With HSE06 + spin-orbit coupling, we obtain for electrons in NaLaMgWO6 (C2/m) a Seebeck coefficient at 600 K and a carrier concentration of 1e+18 cm⁻³ of -667 μV K⁻¹, a Seebeck coefficient at 600 K and a carrier concentration of 1e+19 cm⁻³ of -469 μV K⁻¹, a Seebeck coefficient at 600 K and a carrier concentration of 1e+20 cm⁻³ of -272 μV K⁻¹ and a Seebeck coefficient at 600 K and a carrier concentration of 1e+21 cm⁻³ of -99 μV K⁻¹.
Calculations on TiOF2 (C2221) with r2SCAN+rVV10 and r2SCAN yield a strongest IR peak position of 549 cm-1, an integrated IR intensity (strongest peak) of 1291 km/mol, a total infrared intensity of 5339 km/mol and a frequency of the highest polar LO mode of 1032 cm-1.
Calculations on MnRb$_{3}$O$_{3}$ (No. 14) with r2SCAN+U yield a constant-volume specific heat (Cv, 298 K) of 0.428 J/(g K).
Calculations on BiMgO$_{5}$P (No. 14) with DFT-r2SCAN yield an rms atomic displacement of bismuth per Cartesian direction at 0 K of 0.031 Å, an rms atomic displacement of magnesium per Cartesian direction at 0 K of 0.050 Å, an rms atomic displacement of phosphorus per Cartesian direction at 0 K of 0.040 Å and an rms atomic displacement of oxygen per Cartesian direction at 0 K of 0.058 Å.
Calculations on Al$_{2}$Ni$_{6}$Dy$_{3}$ (No. 229) with DFT-r2SCAN yield a resistivity temperature coefficient α at 300 K of 0.37 % per K, a volume resistivity at 77 K of 10 μΩ cm, a 8 nm wire resistivity at 300 K along the best of three axes of 100 μΩ cm, a current-weighted carrier mean free path ℓ (300 K) of 4.6 nm, a Drude relaxation time at 300 K of 15 fs and an electronic thermal conductivity κ$_{e}$ at 300 K estimated using the Wiedemann-Franz law of 10 W/m-K.
With r2SCAN+rVV10, we obtain for Sc$_{3}$SbTe$_{3}$ (No. 214) (at a temperature of 300 K) a wavenumber below which modes carry 50% of the heat in a polycrystal with 100 nm grains of 66 cm-1 and a wavenumber below which modes carry 90% of the heat in a polycrystal with 100 nm grains of 127 cm-1.
With DFT-r2SCAN, we obtain for primitive tetragonal Rh$_{4}$YB$_{4}$ a mean Y on-site force constant of 110 N/m, a mean Rh on-site force constant of 209 N/m and a mean B on-site force constant of 144 N/m.
Calculations on Co$_{2}$O$_{5}$P (No. 15) with r2SCAN+U yield a constant-volume specific heat (Cv, 298 K) of 0.603 J/(g K).